First-principles data

As measured, O2 Te1 (P41212) has a cohesive energy of 3.57 eV per atom (heats of formation). As measured, O2 Te1 (paratellurite, P41212) has a density of 5.99 g/cm³ (298 K). Calculations on monoclinic O2 Te1 (space group P2$_{1}$/c, monoclinic) with r²SCAN+rVV10 yield a ρ$_{calc}$ of 5.49 g/cc, an energy relative to the most stable decomposition products of 41 meV atom⁻¹ and an E$_{coh}$ per atom of 3.81 eV atom⁻¹.
Calculations on tetragonal In2 La5 Th1 (space group I4/mmm, tetragonal) with DFT-r2SCAN yield a ρ$_{calc}$ of 7.46 g/cc, an energy relative to the most stable decomposition products of 47 meV atom⁻¹, an E$_{coh}$ per atom of 4.13 eV atom⁻¹ and a N(E$_{F}$) of 1.55 per eV per atom.
Calculations on tetragonal Ba1 In2 Pt2 (space group I4/mmm, tetragonal) with DFT-r2SCAN yield a ρ$_{calc}$ of 10.36 g/cc, an energy relative to the most stable decomposition products of 1 meV atom⁻¹, an E$_{coh}$ per atom of 4.43 eV atom⁻¹ and a N(E$_{F}$) of 0.56 per eV per atom.
Calculations on hexagonal F1 K1 Mg1 O4 S1 (space group P6$_{3}$, hexagonal) with DFT-r2SCAN yield a ρ$_{calc}$ of 2.94 g/cc and an E$_{coh}$ per atom of 4.51 eV atom⁻¹.
With DFT-r2SCAN, we obtain for CaTa3H6 (space group P-4m2) a ρ$_{calc}$ of 9.96 g/cc, an energy relative to the most stable decomposition products of 58 meV atom⁻¹, an E$_{coh}$ per atom of 4.28 eV atom⁻¹ and a N(E$_{F}$) of 0.15 per eV per atom.
When Ge3 Y5 (P63/mcm) is measured, the density is 5.4 g/cm³ (hexagonal). With DFT-PBE, we obtain for hexagonal Ge3 Y5 (space group P6$_{3}$/mcm, hexagonal) a ρ$_{calc}$ of 5.44 g/cc, an energy relative to the most stable decomposition products of -56 meV atom⁻¹, an E$_{coh}$ per atom of 4.86 eV atom⁻¹ and a N(E$_{F}$) of 0.54 per eV per atom.
With DFT-r2SCAN, we obtain for orthorhombic B2 C4 La1 (space group Cmmm, orthorhombic) a ρ$_{calc}$ of 4.30 g/cc, an energy relative to the most stable decomposition products of 55 meV atom⁻¹, an E$_{coh}$ per atom of 6.99 eV atom⁻¹ and a N(E$_{F}$) of 0.15 per eV per atom.
With DFT-r2SCAN, we obtain for tetragonal B1 Ni1 Ta4 (space group P4/mcc, tetragonal) a ρ$_{calc}$ of 15.16 g/cc, an energy relative to the most stable decomposition products of 30 meV atom⁻¹, an E$_{coh}$ per atom of 7.52 eV atom⁻¹ and a N(E$_{F}$) of 0.45 per eV per atom.
Measurements on PbSnF4 (P4/nmm) find a density of 6.57 g/cm³ (tetragonal, X-ray density). Calculations on tetragonal PbSnF$_{4}$ with DFT-r2SCAN yield a ρ$_{calc}$ of 6.84 g/cc, an energy relative to the most stable decomposition products of 4 meV atom⁻¹ and an E$_{coh}$ per atom of 4.09 eV atom⁻¹.
Calculations on cubic Ba1 Pb1 Pd1 (space group P2$_{1}$3, cubic) with r²SCAN+rVV10 yield a ρ$_{calc}$ of 7.93 g/cc, an energy relative to the most stable decomposition products of 55 meV atom⁻¹, an E$_{coh}$ per atom of 3.91 eV atom⁻¹ and a N(E$_{F}$) of 0.23 per eV per atom.
With DFT-r2SCAN, we obtain for rhombohedral C1 N2 Sn1 (space group R$\bar{3}$m, rhombohedral) a ρ$_{calc}$ of 4.06 g/cc, an energy relative to the most stable decomposition products of 259 meV atom⁻¹ and an E$_{coh}$ per atom of 4.86 eV atom⁻¹.
Calculations on ZnGeN2 (space group Pmc21) with DFT-r2SCAN yield a ρ$_{calc}$ of 6.09 g/cc, an energy relative to the most stable decomposition products of 27 meV atom⁻¹ and an E$_{coh}$ per atom of 4.04 eV atom⁻¹.